Simulation summary

[r2SCAN with HSE06 band edges] double perovskite La₂ZnPtO₆ (remark: only lower bounds): p type limit above valence band = 0.57 eV, n type limit below conduction band = 1.40 eV
[r2SCAN+rVV10 with HSE06 band edges] TlCuThSe₃ (space group No. 63) (remark: only lower bounds): p type limit above valence band = 0.06 eV, n type limit below conduction band = 0.80 eV